First-principles data

Si(100)-2×1:Cl, with a single Cl on every dimer atom, reaction Cl* + Si3H8 → H* + SiH(SiH3)2Cl, A = 1.18 nm², P = 10 Pa by transition-state theory on rev-vdW-DF2//r²SCAN+rVV10 (remark: this method missed its lab check on sticking probabilities; with estimated vibrations) → base-10 logarithm of the per-site net rate in s⁻¹ at 150 °C, assuming no competing reactions -15.8, base-10 logarithm of the per-site net rate in s⁻¹ at 250 °C, assuming no competing reactions -12.9, base-10 logarithm of the per-site net rate in s⁻¹ at 350 °C, assuming no competing reactions -10.9, base-10 logarithm of the per-site net rate in s⁻¹ at 450 °C, assuming no competing reactions -9.5
low-cristobalite SiO2(101) carrying 4.9 single (non-geminal) silanols per nm², reaction O-H* + Ru(tmm)(CO)3 → O-Ru(CO)3(tmm·H)* (Ru(tmm)(CO)3 = tricarbonyl(trimethylenemethane)ruthenium) at a full inhibitor layer of (dimethylamino)trimethylsilane (bound by SiMe3(NMe2) + H* → SiC3H9* + C2H7N; 2.5 per nm²), A = 1.63 nm², P = 10 Pa by transition-state theory on HSE06-D3(BJ)//r²SCAN+rVV10 (remark: not checked against measurements; from a constrained structure, not a true saddle; the product can fall back, so it assumes a further step that takes 1 s; with estimated vibrations) → base-10 logarithm of the per-site net rate in s⁻¹ at 150 °C, assuming no competing reactions -27.0, base-10 logarithm of the per-site net rate in s⁻¹ at 250 °C, assuming no competing reactions -24.5, base-10 logarithm of the per-site net rate in s⁻¹ at 350 °C, assuming no competing reactions -22.8
bare Ru(0001), triisobutylaluminium adsorbed on a full inhibitor layer of aniline (bound by aniline → C6H6N* + ½ H2; 1.9 per nm²), less one molecule per cell,, 1.57 nm² cell by transition-state theory on r²SCAN+rVV10 (remark: not checked against measurements; with estimated vibrations) → Arrhenius activation energy for molecular desorption (250 °C) 2.51 eV, log10 of the frequency factor for molecular desorption in s⁻¹ at 250 °C 19.5, log10 of the molecular desorption rate constant in s⁻¹ at 150 °C -10.4, log10 of the molecular desorption rate constant in s⁻¹ at 250 °C -4.7, log10 of the molecular desorption rate constant in s⁻¹ at 350 °C -0.8
bare tungsten(110), MoOCl4 adsorbed on a full inhibitor layer of aniline (bound by aniline → C6H6N* + ½ H2; 2.7 per nm²), less one molecule per cell,, A = 1.48 nm², P = 10 Pa by transition-state theory on optB88-vdW//r²SCAN+rVV10 (remark: not checked against measurements; with estimated vibrations) → log10 θ_mol,eq (fractional, non-reactive) at 400 °C 0.0
O-covered TiN(111) (1 ML O in the sites the next N layer would occupy), 1/3 of the O carrying H, reaction O-H* + Mo(NtBu)2(NMe2)2 → O-Mo(NtBu)2(NMe2)* + HNMe2 (with further changes of bonds; Mo(NtBu)2(NMe2)2 = bis(tert-butylimido)bis(dimethylamido)molybdenum), 1.62 nm² supercell by r²SCAN+rVV10 (remark: not checked against measurements; a structure isn't fully relaxed; other bonds change too) → reaction energy from the separated reactants to the adsorbed products -2.66 eV, product desorption energy 0.63 eV
β-Si3N4(0001) with 6.0 Si-H and 6.0 NH per nm², bis(ethylcyclopentadienyl)ruthenium adsorbed, 1.50 nm² cell by transition-state theory on r²SCAN+rVV10 (remark: not checked against measurements) → Arrhenius activation energy for molecular desorption (250 °C) 0.64 eV, log10 of the frequency factor for molecular desorption in s⁻¹ at 250 °C 17.4, log10 of the molecular desorption rate constant in s⁻¹ at 150 °C 9.7, log10 of the molecular desorption rate constant in s⁻¹ at 250 °C 11.2, log10 of the molecular desorption rate constant in s⁻¹ at 350 °C 12.2, log10 of the molecular desorption rate constant in s⁻¹ at 450 °C 12.9
bare copper(111), reaction C8H17S* + H2O → OctSH + OH* at a full inhibitor layer of 1-octanethiol (bound by OctSH → C8H17S* + ½ H2; 6.1 per nm²), A = 1.48 nm², P = 10 Pa by transition-state theory on optB88-vdW//r²SCAN+rVV10 (remark: r2SCAN+rVV10 missed its lab check on layers' densities and losses; a higher saddle may lie on the way; a lower path may exist) → base-10 logarithm of the reverse rate coefficient in s⁻¹ at 250 °C 10.6, log10 of the reactive sticking coefficient at 250 °C -20.3
bare cubic TaN(100), distorted, (cyclopentadienyl)tris(dimethylamido)hafnium adsorbed, 1.54 nm² cell by transition-state theory on optB88-vdW//r²SCAN+rVV10 (remark: not checked against measurements; a structure isn't fully relaxed; includes a rearrangement of the surface; its electronic state is in doubt; the ideal slab's distortion is peculiar to this cell) → Arrhenius activation energy for molecular desorption (250 °C) 3.08 eV, log10 of the molecular desorption rate constant in s⁻¹ at 150 °C -13.1, log10 of the molecular desorption rate constant in s⁻¹ at 250 °C -6.1, log10 of the molecular desorption rate constant in s⁻¹ at 350 °C -1.3, log10 of the molecular desorption rate constant in s⁻¹ at 450 °C 2.1
amorphous HfO2 with 6.7×10¹⁴ OH/cm², reaction O-[C3H9Si]* + HfCp(OMe)3 → O-Hf(C5H5)(OMe)2* + [C3H9Si]OMe (HfCp(OMe)3 = (cyclopentadienyl)trimethoxohafnium) at a full inhibitor layer of (dimethylamino)trimethylsilane (bound by SiMe3(NMe2) + H* → SiC3H9* + C2H7N; 2.5 per nm²), less one molecule per cell,, A = 1.19 nm², P = 10 Pa by transition-state theory on r²SCAN+rVV10 (remark: not checked against measurements; from a constrained structure, not a true saddle; one patch of a glass that a learned potential made; with estimated vibrations) → base-10 logarithm of the per-site net rate in s⁻¹ at 150 °C, assuming no competing reactions -3.0, base-10 logarithm of the per-site net rate in s⁻¹ at 250 °C, assuming no competing reactions -3.5, base-10 logarithm of the per-site net rate in s⁻¹ at 350 °C, assuming no competing reactions -3.9
amorphous Al2O3 with 7.2 F per nm², reaction [C6H6N]H* + Ru(EtCp)2 → [C6H6N]Ru(EtCp)* + EtCpH (Ru(EtCp)2 = bis(ethylcyclopentadienyl)ruthenium) at a full inhibitor layer of aniline (bound by aniline → aniline*; 0.9 per nm²), 1.11 nm² cell by rev-vdW-DF2//r²SCAN+rVV10 (remark: not checked against measurements; one patch of a glass that a learned potential made; the slab has a lower form) → reaction energy from the separated reactants to the adsorbed products 0.60 eV
bare iridium(111), reaction MoO2Cl2 → MoO2Cl* + Cl* at a full inhibitor layer of aniline (bound by aniline → aniline*; 1.3 per nm²), 1.59 nm² supercell by r²SCAN+rVV10 → net Bader charge of the reacting Mo atom at the TS 2.04 e, net Bader charge of the reacting Cl atom at the TS -0.49 e
model Ru native oxide: disordered RuO2 overlayer on Ru(0001), 3.8 OH per nm², reaction MoCl5 → MoCl4* + Cl* at a full inhibitor layer of acetylacetone (enol) (bound by Hacac + OH* → C5H7O2* + H2O; 2.5 per nm²), less one molecule per cell,, 1.57 nm² supercell by rev-vdW-DF2//r²SCAN+rVV10 (remark: not checked against measurements; its electronic state is in doubt; one patch of a glass that a learned potential made) → transition-state energy referenced to the reactants at infinite separation -1.32 eV, E_a from the adsorbed state 0.78 eV, inhibitor-induced shift in transition-state energy (inhibited minus uninhibited surface, each at its best site) 0.43 eV
hydroxylated monoclinic ZrO2(-111), with 4.5 bridging OH per nm², carrying the product of O-H* + Ru(cymene)(chd) → O-Ru(cymene)(chd·H)*, reaction Ru(cymene)(chd·H)* + H2 → Ru(chd·H)(H2)* + cymene (with the co-reactant's H-H bond parted), 1.33 nm² supercell by optB88-vdW//r²SCAN+rVV10 (remark: not checked against measurements; a higher saddle may lie on the way; a lower path may exist; the saddle covers only part of the step) → E_a from the adsorbed state 0.67 eV, transition-state energy referenced to the reactants at infinite separation 0.56 eV
OH/H-terminated Si0.5Ge0.5(100) (Si-OH and Ge-H on every dimer, alternating from side to side along the row), tetrakis(dimethylamido)hafnium adsorbed on a full inhibitor layer of (dimethylamino)trimethylsilane (bound by SiMe3(NMe2) + H* → SiC3H9* + C2H7N; 3.3 per nm²), less one molecule per cell,, 1.22 nm² supercell by r²SCAN+rVV10 (remark: one random arrangement of the alloy) → minimum N(molecule)–H(surface) distance 1.84 Å, precursor Hf height above the top non-hydrogen atom of the undisturbed layer 1.1 Å
Ge(100)-2×1:H, with a single H on every dimer atom, reaction Ge-H* + HfCl4 → Ge-Cl* + HfHCl3, A = 1.28 nm², P = 10 Pa by transition-state theory on ωB97M-V//r²SCAN+rVV10 (remark: not checked against measurements) → activation energy from the local Arrhenius slope for gaseous product desorption at 250 °C 0.73 eV, log10 of the desorption rate constant of the gaseous product in s⁻¹ at 250 °C 10.4
amorphous TiO2 with 4.1×10¹⁴ OH/cm², TiCl4 adsorbed on a full inhibitor layer of (dimethylamino)trimethylsilane (bound by SiMe3(NMe2) + H* → SiC3H9* + C2H7N; 3.4 per nm²), 1.46 nm² supercell by ωB97M-V//r²SCAN+rVV10 (remark: not checked against measurements; one patch of a glass that a learned potential made) → adsorption energy for molecular (undissociated) adsorption, negative if favourable -1.30 eV